First-principles data

## Si0.5Ge0.5(100)-p(2×2) buckled dimers + 0.8 O/nm² (adsorbed on the bare surface), 1.23 nm² cell
r²SCAN+rVV10 results
remark: a rebuilt layer, which a real surface needn't reach; from a provisional projection; one random arrangement of the alloy
mean back-bond ICOHP before the modification step for surface silicon that takes up 1 added O (only bonds to germanium and silicon that remain intact): -5.11 eV
mean ICOHP of the unbroken Si–Ge and Si–Si backbonds after surface modification (surface Si bound to 1 of the added O atoms): -5.47 eV